DFT results

formula  system  functional  remark  result
the reaction HI* → H* + I* on Si-terminated tetragonal MoSi2(112) precovered with 14.5 O per nm²  1.24 nm² cell  optB88-vdW//rev-vdW-DF2  the same calculation in rev-vdW-DF2 missed its lab check on clean surfaces' barriers; the surface itself rearranges; the layer has a lower arrangement that the search missed; may include a further rebuilding of the surface  activation barrier from the adsorbed reactant 0.17 eV
reaction Al(N(CH3)2)* → Al* + N(CH3)2* on Al/Ni-terminated NiAl(110)  -  optB88-vdW//rev-vdW-DF2  the same calculation in rev-vdW-DF2 missed its lab check; the saddle has no imaginary mode on a rigid slab  activation barrier from the adsorbed reactant 1.19 eV
reaction RuO(chd)* → Ru(chd)* + O* on Ru(0001)  chd: 1,3-cyclohexadiene  r2SCAN+rVV10//rev-vdW-DF2  the same calculation in rev-vdW-DF2 missed its lab check; the barrier may be far too high, as the path may not begin at the reactant's lowest pose  activation barrier from the adsorbed reactant 0.57 eV
N2H4(ads) → 2 NH2(ads) on Mo(110) with 8.0 preadsorbed O atoms per nm²  1.12 nm² cell  r2SCAN+rVV10//rev-vdW-DF2  the same calculation in rev-vdW-DF2 missed its lab check on clean surfaces' barriers  activation barrier from the adsorbed reactant 0.63 eV; reverse activation barrier from the separately adsorbed products 3.04 eV; energy of the transition state less that on the clean surface, both relative to the gas 0.25 eV
the reaction SiH* → H* + Si* on Rh(111)  -  r2SCAN+rVV10//rev-vdW-DF2  the same calculation in rev-vdW-DF2 missed its lab check; the saddle is mainly another motion than the bond's breaking; the slab's lower magnetic state isn't used  activation barrier from the adsorbed reactant 0.59 eV
hydrogen loss from adsorbed Si3H8 (Si3H8* → SiH3SiHSiH3* + H*) on the Si/Ti-terminated C54-TiSi2(131) slab with bulk axes a < b < c  -  RPBE//rev-vdW-DF2  it probably has a faster way to split  activation barrier from the adsorbed reactant 0.12 eV; energy of the transition state relative to the gas-phase reactant -0.56 eV
NiSi(010) surface step CH3CH2CHC(ad) → CH3CHCHC(ad) + H(ad) (Ni/Si-terminated, cell edges b < a < c)  -  RPBE//rev-vdW-DF2  -  activation barrier from the adsorbed reactant 0.82 eV
the reaction Ru(acac)(CO)* → Ru(acac)* + CO* on Al-terminated RuAl(100)  acac: acetylacetonate  rev-vdW-DF2  this method missed its lab check; the saddle has no imaginary mode on a rigid slab; the barrier may be too low, as DFT didn't follow the whole path  activation barrier from the adsorbed reactant 2.30 eV
the reaction COOH* → CO2* + H* on Si-terminated Mo3Si(110)  -  r2SCAN+rVV10//rev-vdW-DF2  the same calculation in rev-vdW-DF2 missed its lab check  activation barrier from the adsorbed reactant 0.93 eV
the reaction SiCl2CH3* → SiClCH3* + Cl* on Ir(111)  -  rev-vdW-DF2  this method missed its lab check  activation barrier from the adsorbed reactant 0.28 eV
surface reaction CHCHCC* → CCHCC* + H* on the Si-terminated PtSi(011) surface (axes b < a < c)  -  RPBE//rev-vdW-DF2  -  activation barrier from the adsorbed reactant 2.10 eV
dissociation of adsorbed Si3H8 into adsorbed SiH3SiH2 and SiH3 on the Si-terminated CoSi2(111) surface precovered with 16.1 silicon atoms per nm²  1.12 nm² cell  RPBE//rev-vdW-DF2  the reactant is unbound in this method, so this means little  activation barrier from the adsorbed reactant 1.15 eV